[scalar-relativistic LDA] free pair of neutral helium and iron atoms, zero of energy at infinitely separated atoms, lowest electronic state obtained (remark: not checked against measurements): interaction energy (1.2 Å apart) = 2.686 eV, interaction energy (1.3 Å apart) = 1.697 eV, interaction energy (1.4 Å apart) = 1.212 eV, interaction energy (1.5 Å apart) = 0.875 eV, interaction energy (1.6 Å apart) = 0.587 eV, interaction energy (1.8 Å apart) = 0.310 eV